DFT results

* the second transition state in the aqueous cleavage of the Si-C bond of Si(OH)3-CH3 (a cluster model of a low-k organosilicate) by OH⁻, 1 further explicit water, etchant at 1 mol/L, associative path; at this point: Si-C breaks and 2 H transfers: B3LYP-D4/C-PCM Si-C distance (bond to the leaving group) 2.754 Å, magnitude of the imaginary frequency 240 cm-1
* the first transition state in the aqueous cleavage of the Si-O bond of Si(OH)2F-OSiH3 (a cluster model of SiO2) by HF, 4 further explicit waters, etchant at 1 mol/L, associative path; at this point: Si-F forms: ωB97M-V/SMD//B3LYP-D4 Si-O Wiberg bond order (bond to the leaving group) 0.72, intrinsic atomic orbital charge on the central Si 1.97 e, intrinsic atomic orbital charge on the leaving O -1.02 e, Si-F Wiberg bond order (forming bond) 0.18
* hexagonal AlN (P63mc) with O substituting for 2.78% of the N atoms (1.3×10²¹ cm⁻³), periodic charge-neutral doping, pristine r2SCAN lattice constants, SOC not included: TASK on r2SCAN geometries (remark: the same calculation in HSE06 missed its lab check) calculated change in the band gap on doping (between the host-like band edges) -0.263 eV
* reaction Rh(CH2CHCHCH2)(Cp)* + O* → Rh(CH2CHCCH2)(Cp)* + OH* on Rh(111) precovered with 10.2 O per nm², supercell area of 1.57 nm²: r2SCAN+rVV10//rev-vdW-DF2 (remark: the same calculation in rev-vdW-DF2 missed its lab check on clean surfaces' barriers; an adsorbate's ring lies on the surface, and has nearly left its metal; the barrier may be too high, as the path starts above the reactants' lowest state; the slab's lower magnetic state isn't used) activation barrier from the separately adsorbed reactants 2.47 eV
* elementary step *SiBr₂ → *SiBr + *Br on tetragonal-phase MoSi₂(110) with mixed Mo/Si termination: rev-vdW-DF2 (remark: this method missed its lab check) activation barrier from the adsorbed reactant 0.40 eV, energy of the transition state relative to the gas-phase reactant -2.66 eV
* monoclinic HfO₂ (P2₁/c), defect pair of a Lu dopant on a Hf site and an O vacancy, charge 0, spin 1/2, on the O site with 3 Hf at a mean 2.08 Å, about C1 symmetry, nucleus: O with 3 Hf at 2.04 to 2.17 Å, 3.73 Å from the atom with the most spin: DD-PBE0 on HSE06 geometries isotropic ¹⁷O hyperfine coupling a -8.75 MHz, axial ¹⁷O hyperfine coupling b (A∥ = a + 2b) -1.58 MHz, quadrupole coupling eQVzz/h of ¹⁷O 1.14 MHz, net spin on the atom (in its Voronoi cell) 0.037 electrons
* GaN, defect pair of a Cd dopant on a Ga site and a Ga interstitial, charge +1, spin 1/2, about Cs symmetry, nucleus: N with 4 Ga at 1.94 to 1.95 Å, 4.88 Å from the atom with the most spin: r2SCAN on HSE06 geometries (remark: this charge is never the stable one) net spin on the atom (in its Voronoi cell) 0.008 electrons
* cubic Ir (Fm-3m), decohesion at a (111) layer of copper atoms substituting for iridium, 1 Cu per 4 primitive in-plane unit cells (planar density 3.91 × 10¹⁴ cm⁻²), electrically neutral cell, fracture plane between layers initially 2.22 Å apart: DFT (r2SCAN) (remark: not checked against measurements) relaxed work of separation (both faces together) 4.93 J/m²
* α-cristobalite SiO2(101) with 4.9 single silanols per nm², Fe atom (in C8H17FeN2; bonded to 2 N, and to 2 O of the surface) of the adsorbed product of the step O-H* + Fe(iPr-amd)2 → O-Fe(iPr-amd)* + HiPr-amd (iPr-amd = N,N'-diisopropylacetamidinato), coverage 0.61 per nm²: r2SCAN ΔSCF on r2SCAN+rVV10 geometries (remark: not checked against measurements; the product may have lower forms; about the mean of a spin-split line; functionals disagree widely; less sure for a transition metal in a compound) initial-state part of the Fe 2p3/2 shift (relative to Fe bonded to 5 C in gaseous Fe(CO)5) -1.91 eV
* amorphous Ga2O3, O atom (bonded to 3 Ga at 1.87 to 2.07 Å), defect-free, quenched sample 7: LAK on r2SCAN geometries (remark: such values missed their lab check; a learned potential made the glass; the sign means little, as η is near 1) quadrupole coupling C_Q of ¹⁷O -4.48 MHz
* bare (10-10)-oriented β-Si₃N₄ surface, surface N atom (bonded to H and 2 Si; 0.1 Å below the adsorbate-free surface's top heavy atom) beside reacted HBr (split into Br (on Si) and H (on N)), adsorbate coverage of 0.76 per nm²: r2SCAN+rVV10 (remark: other products may be lower) bond length N-H 1.02 Å, shortest bond length N-Si 1.69 Å, longest bond length N-Si 1.70 Å
* non-polar orthorhombic HfO₂ (space group Pbcn) co-doped with 6.25 cat.% Ca and 12.5 cat.% Ta, fully relaxed, single Hf₂₆Ta₄Ca₂O₆₄ SQS: r2SCAN+rVV10 volume per cation site 36.30 Å³
* rocksalt-structured GaN with substitutional Dy at a cation fraction of 4.17%, fully relaxed, single Ga₄₆Dy₂N₄₈ SQS: DFT (r2SCAN) (remark: not checked against measurements) lattice constant a 4.257 Å
* Si, defect pair of a substitutional Sn atom and a C interstitial, spin magnetic moments of 0 and 1 μB in charge states 0 and -1, respectively: DD-r2SCAN (remark: such barriers missed their lab check, and real ones can be far lower) classical capture barrier from the configuration-coordinate curves (electron capture at charge 0) 0.02 eV, Marcus capture barrier (electron capture at charge 0) 0.01 eV, Marcus capture barrier (hole capture at charge -1) 2.17 eV
* the reaction N2H4* → NH2NH* + H* on Ru(0001) precovered with 1.9 chd per nm², 1.59 nm² cell, chd: 1,3-cyclohexadiene: rev-vdW-DF2 N-H distance in the transition state (breaking bond) 1.51 Å, magnitude of the transition state's imaginary frequency (rigid slab) 1149 cm-1, net Bader charge on the adsorbate in the transition state -0.22 e, zero-point correction to the forward barrier -0.27 eV
* HfZrO₄ (Pc), Au dopant on a Hf site, spin magnetic moments of 1 and 0 μB in charge states -2 and -3, respectively: hybrid DFT (HSE06) (remark: it has rearranged away from the named sites; one vibration describes it poorly; the host also self-traps holes; such barriers missed their lab check, and real ones can be far lower) classical capture barrier from the configuration-coordinate curves (hole capture at charge -3) 1.48 eV, Marcus capture barrier (hole capture at charge -3) 0.48 eV
* cubic In₂O₃, defect pair of a N dopant on an O site and a H interstitial, N↑ − N↓ equivalent to 1 μB at q = +3 and 0 μB at q = +2, higher-lying local minimum at q = +2: hybrid DFT (HSE06) (remark: it has rearranged away from the named sites; one charge is never the lowest (negative U); a lower electronic state was found; the pair isn't bound at some charges; the host also self-traps holes; such barriers missed their lab check, and real ones can be far lower) classical capture barrier from the configuration-coordinate curves (hole capture at charge +2) 0.00 eV, Marcus capture barrier (hole capture at charge +2) 0.00 eV
* Si0.5Ge0.5(100)-(2×1), with one Cl on each dimer atom, etch step (*Ge)GeCl3 → *GeCl + GeCl2(g) (GeCl2 leaving; once the site has reacted with 2 HCl), at the Ge that starts bonded to Cl at 2.15, Cl at 2.15, Cl at 2.16 and Ge at 2.49 Å, whose 2.15 Å bond breaks, whose 2.49 Å bond breaks, 1.22 nm² cell: r2SCAN+rVV10 (remark: includes the strain of a crowded layer; one random arrangement of the alloy) zero-point correction to the activation barrier -0.03 eV
* cubic BAs, Re dopant on a B site, Δμi = 0 for all elements, relative to the elemental phases: hybrid DFT (HSE06) (remark: a hybrid suits this metal reservoir poorly; not checked against measurements) formation energy with Fermi level in mid gap 4.05 eV, most stable charge with Fermi level in mid gap 0.00 e, formation energy with Fermi level at valence band top (charge 0) 4.05 eV, formation energy with Fermi level at valence band top (charge -1) 5.86 eV
* fluorine-terminated rutile SnO₂(110) at 9.3 F nm⁻², reaction Sn* + 4 F* + 3 Hdmae(g) → Sn vacancy + SnF(dmae)3(g) + 3 HF(g) (dmae = 2-dimethylaminoethoxide) at a top Sn atom (originally bonded to 5 O and 1 F), 1.29 nm² supercell: r2SCAN+rVV10 (remark: this method missed its lab check on which materials etch; sensitive to the slab's thickness) overall reaction energy per atom removed 5.14 eV
* monoclinic ZrO₂, defect pair of a Mg dopant on a Zr site and a N dopant on an O site, charge +2, spin 1/2, on the O site with 3 Zr at a mean 2.09 Å, about C1 symmetry, nucleus: Zr with 6 O at 2.00 to 2.30 Å and 1 N at 2.63 Å, 2.63 Å from the atom with the most spin: hybrid DFT (HSE06) (remark: the isotropic part lacks core polarization) axial ⁹¹Zr hyperfine coupling b (A∥ = a + 2b) -2.94 MHz
* amorphous In-Zn-O with In:Zn = 1:2, O atom (bonded to 3 In and 1 Zn; to 2 In and 1 Zn without the defect; 3.97 Å from the defect) at interstitial H (charge -1; as a hydroxyl; nearest metals In at 2.4 Å, Zn at 2.5 Å, Zn at 2.5 Å, In at 2.6 Å and Zn at 3.4 Å): DFT (r2SCAN) (remark: not checked against measurements; a learned potential made the glass; it may ionize in a larger cell; metals trap two of the electrons, and in HSE06 such forms are almost never as stable as charge +1; without the cell's charged background, about 0.2 eV higher per unit of positive charge; with the core hole its sign may differ) initial-state O 1s binding-energy shift (relative to its element's mean in the defect-free film) 0.50 eV, initial-state O 1s binding-energy shift (relative to the same atom without the defect) 0.29 eV
* an O vacancy with added F near the interface of orthorhombic Hf0.5Zr0.5O2(100) on amorphous Al2O3, 0.7 Å into the amorphous Al2O3 from interface 1: HISS (remark: one site in one model; a lower structure may be missing; not checked against measurements) passivation reaction energy (negative if exothermic) exchanging atoms with F2 molecules (Fermi level at mid-gap of orthorhombic Hf0.5Zr0.5O2) -4.52 eV, passivation reaction energy (negative if exothermic) from HF, releasing 1/2 H2 (Fermi level at mid-gap of orthorhombic Hf0.5Zr0.5O2) -1.48 eV
* amorphous Sc₂O₃ network, one Kr atom, lowest-energy solute site in one amorphous cell, centred 0.6 Å from the nearest atom of the solute-free host, minimum solute–host separation r(Kr–Sc) = 2.86 Å: r2SCAN+rVV10 (remark: not checked against measurements; a learned potential made the glass; bonds of the glass change) solution energy (from the free gas, negative if bound) 1.22 eV, zero-point correction to the solution energy 0.02 eV
* reaction Si₃H₈* → SiH₃SiH₂SiH₂* + H* on Si-terminated IrSi(011) (axes b < a < c) precovered with 8.9 Cl per nm², supercell area of 1.57 nm²: RPBE//rev-vdW-DF2 (remark: not checked against measurements) reaction energy (each species adsorbed separately) -0.21 eV
* amorphous In-Ga oxide (In:Ga = 1:1), O atom (bonded to 2 In and 1 Ga; 2.58 Å from the defect) at an O vacancy holding one H (charge -1; as H on metal; the missing O was bonded to 2 In and 1 Ga; nearest metals Ga at 1.5 Å, In at 1.8 Å, In at 2.3 Å, Ga at 3.0 Å and Ga at 3.3 Å): DFT (r2SCAN) (remark: not checked against measurements; a learned potential made the glass; it may ionize in a larger cell; metals trap two of the electrons, and in HSE06 such forms are almost never as stable as charge +1; without the cell's charged background, about 0.2 eV higher per unit of positive charge; with the core hole its sign may differ) initial-state O 1s binding-energy shift (relative to its element's mean in the defect-free film) -0.62 eV, initial-state O 1s binding-energy shift (relative to the same atom without the defect) -0.33 eV
* InP (110) surface, bare before adsorption, with 2.7 × 10¹⁴ F atoms/cm² adsorbed, 1.47 nm² supercell: r2SCAN+rVV10 (remark: a rebuilt layer, which a real surface needn't reach; this method missed its lab check on level shifts) highest occupied level of the slab's upper half (relative to vacuum) -6.36 eV, lowest unoccupied level of the slab's upper half (relative to vacuum) -4.98 eV
* CH3 adsorbed on Mo(321) precovered with 1.2 PhEt per nm², 1.67 nm² cell, PhEt: ethylbenzene: r2SCAN+rVV10//rev-vdW-DF2 (remark: the same calculation in rev-vdW-DF2 missed its lab check on clean surfaces) adsorption energy (negative if bound) -2.79 eV
* one Re atom on free-standing monolayer 1H-MoS2 with O in place of both S atoms of one column, where it lands: r2SCAN+rVV10 Bader charge of Re 0.79 e, Hirshfeld moment of Re 0.59 μB, net spin moment 1 μB, shortest Re-O distance 2.14 Å, shortest Re-S distance 2.20 Å, shortest Re-Mo distance 2.22 Å
* InN, Zr dopant on an In site, charge state +1, free-carrier scattering neglected, defect concentration 1 × 10²⁰ cm⁻³: r2SCAN + T-matrix and Boltzmann transport (remark: this method missed its lab check on dopants that give free carriers; the defect's scattering is probably a little low) mean phonon-defect scattering rate (0.5 THz) 0.0060 ns⁻¹, mean phonon-defect scattering rate (1 THz) 0.093 ns⁻¹, mean phonon-defect scattering rate (1.5 THz) 0.47 ns⁻¹, mean phonon-defect scattering rate (2 THz) 1.5 ns⁻¹, mean phonon-defect scattering rate (3 THz) 11 ns⁻¹, mean phonon-defect scattering rate (4 THz) 31 ns⁻¹
* reaction Al(CH3CH(CH2)CH3)3* → Al(CH3CH(CH2)CH3)2* + CH3CH(CH2)CH3* on Al/Ni-terminated NiAl(110) precovered with 1.8 CH3CH(CH2)CH3 per nm², supercell area of 1.64 nm²: harmonic transition-state theory on rev-vdW-DF2 (remark: this method missed its lab check on clean surfaces' barriers; an adsorbed state may be short-lived; may be too fast, as any rise to the separated fragments isn't counted) log10 of the forward rate constant in s⁻¹ (200 °C) 10.9, log10 of the forward rate constant in s⁻¹ (300 °C) 11.2, log10 of the forward rate constant in s⁻¹ (400 °C) 11.4
* HfOF₂ in amorphous form, top Hf atom (originally bonded to 6 F) carrying 2 CO, 1.39 nm² supercell: r2SCAN+rVV10 (remark: a state may be metastable; one site of one small amorphous model) Bader charge of the Hf atom 2.83 e, total Bader charge of the ligands 0.12 e, outward displacement of the Hf atom 0.04 Å, length of the Hf atom's shortest bond to the surface 2.01 Å, number of the Hf atom's remaining bonds to the surface 5